Q: What does r²SCAN give for langasite-type Ba3Ga3NbSi2O14?
A: The net magnetic moment μ is 0.00 μ_B/atom.

Task: estimate the r2SCAN+rVV10 result for Ga4Ge3O12 (P-1).
Answer: net magnetic moment μ 0.00 μ_B/atom

Task: estimate the r²SCAN result for MgNi2O3 (I4/mmm).
Answer: net magnetic moment μ 0.00 μ_B/atom

Q: What does r²SCAN give for tetragonal Pr2Mn3CoSi4 (P-4m2, tetragonal) (remark: 4f moments left out)?
A: The net magnetic moment μ is 0.43 μ_B/atom.